| Compound | Space group | Method | Remark | Energy of mixing from NbTa5 and NbRu5 in the Cmmm structure [meV/atom] |
|---|---|---|---|---|
| Ru2Ta3Nb | Amm2, No. 38 | DFT (r2SCAN) | doubtful: the cell and its end members may not have kept one structure | -296.8 |